DFT results

r2SCAN+SOC predicts that PdPtSc2Zn [Cm] (remark: doubtful: it includes the strain energy of another functional's geometry) has an energy of mixing ΔE_mix (reference states: Sc2Pd2Zn and Sc2Pt2Zn, both in space group Immm) of -9.19 meV/atom.